Simulation summary

r2SCAN+rVV10 predicts that SiCl4 adsorbed on F-terminated Si(111), with one F on each top Si atom (adsorbed as the whole molecule, 0.87 per square nanometre) (remark: an idealized termination) has a shortest nonbonded distance from adsorbate Si to surface F of 3.26 Å and a largest change in Si-Cl bond length on adsorption of 0.002 Å.